First-principles data

At the PET-OMat-S (machine-learned potential) level, Fe2RuAl3 [P4/mmm, tetragonal] shows a frequency of the lowest Γ-point optical mode (negative values denote imaginary frequencies) of 135.2 1/cm.

At the PET-MAD-S 1.6 (machine-learned potential) level, ZrPdAl [Imma, orthorhombic] shows a frequency of the lowest Γ-point optical mode (negative values denote imaginary frequencies) of 94.91 1/cm.